Calculated properties

At the r²SCAN on HSE06 geometries level, a vacancy of O in α-Al2O3 (R-3c) (charge -1, spin 1/2, about C1 symmetry, nucleus: Al with 5 O at 1.89 to 2.04 Å, with the most spin) (remark: this charge is never the stable one) shows a quadrupole coupling constant C_Q(²⁷Al) of -9.29 MHz and a N↑ − N↓ in the atom's Voronoi cell of 0.236 electrons.

At the r²SCAN on HSE06 geometries level, the C_N–H_i complex in wurtzite aluminum nitride (P63mc) (charge +1, spin 1/2, about Cs symmetry, nucleus: Al with 3 N at 1.84 to 1.85 Å and 1 C at 2.22 Å, 2.22 Å from the atom with the most spin) shows a quadrupole coupling constant C_Q(²⁷Al) of 20.2 MHz and a N↑ − N↓ in the atom's Voronoi cell of 0.048 electrons.